- PdSe in No. 194: PBEsol E_f -0.30 eV per atom
- B3 AlAs: LDA reciprocal of the direction-averaged inverse hole effective mass 0.222 m0
- zincblende AlP in No. 216, (001) plane strained biaxially by -1.2%: PBE+D3 mean atomic volume 20.3 Å^3/atom
- half-Heusler GeNiTi: PBEsol length of lattice vector a 5.592 Å, density 6.808 g/cc, mean nearest-neighbour (NN) spacing 2.421 Å [expt.: GeNiTi (NiTiSi type, Pnma): density = 7.11 g/cm³ (293 K, X-ray density, X-ray diffraction)]
- cubic CdS in No. 216: PBEsol bulk modulus K 60 GPa [expt.: CdS (P63mc): bulk modulus = 62 GPa]
- AuPdSbSn in No. 156: r²SCAN bulk modulus K 100 GPa
- rock-salt LiCl in Fm-3m: PBE bulk modulus K 32 GPa [expt.: bulk modulus = 29.8 GPa]
- GeSi3 in Fmm2, +1% uniaxial strain along [100]: Tersoff (force field) energy difference ΔE with respect to the unstrained lattice 1.145 meV per atom, stress along the uniaxial loading direction (positive for tension) 1.673 GPa